DFT results

DFT (LDA) gives Sn substituting for Sb (next to 6 Te) in a sheet of GeSb2SeTe3 (12.5% Sn) a vertical distance between the top and bottom atoms of 10.61 Å, an average bond length at the dopant site (6 nearest neighbors) of 3.052 Å and an areal strain based on area per atom of -0.359 %. DFT-PBEsol predicts that neutral aluminum on the indium site (site 1 of 2) in In2GaAl2N5 (space group R3m, rhombohedral) (supercell size: 30 atoms) has an average displacement of first-nearest-neighbor atoms away from the defect site of -0.200 Å and a largest displacement of a host atom of 0.227 Å. DFT-PBEsol gives the CoCu4(100) surface (space group C2/m, monoclinic) (3.7 Å slab) a γ_surf of 2.0 J/m^2. DFT-PBE gives a nitrogen dopant on an oxygen site (4-fold site) in lithium metagermanate (space group Cmc21, orthorhombic) (1/18 substitution) a total spin magnetic moment of the cell of 1 μB and a largest atomic spin magnetic moment of 0.552 μB. DFT (r2SCAN) predicts that HfSnSi2O8 (space group Cm) has a calculated electronic band gap of 3.4 eV. DFT-PBE gives the (001) surface of NiO (space group Fm-3m) (4.2 Å film) (remark: not the ground state; doubtful) a magnetic moment of 0.9 μB/atom. optB88-vdW gives an iron dopant on a molybdenum site (next to 6 Te) in ordered MoSe0.5Te1.5 (space group P3m1, trigonal) ((0001)-oriented, in-plane biaxial strain of -2.25%, 1 of 8 sites doped) (remark: doubtful) a total spin magnetic moment of the cell of 2 μB. DFT-PBEsol gives B2 ScCu (space group Pm-3m, cubic) a mean density of states in a window of roughly ±0.4 eV centred on EF of 0.830 states/eV per atom. DFT-PBEsol predicts that V substituting for Ta in TaNb2WRu2 (space group P4mm) (1 in 4) has a substitutional energy of 0.3 eV. MACE-MPA-0 (machine-learned potential) gives LaO (space group Fm-3m) a cell volume per atom of 17 Å³ per atom. r2SCAN+rVV10 gives a palladium dopant on a copper site in Cu2InAlO4 (space group C2/m, monoclinic) (doped with 25% palladium) a total spin magnetic moment of the cell of 1 μB and a largest atomic spin magnetic moment of 0.466 μB. PET-OMat-S (machine-learned potential) predicts that the (110) surface of Ag2CoSn (space group F-43m) (6.7 Å film) has a γ_surf of 0.7 J/m^2.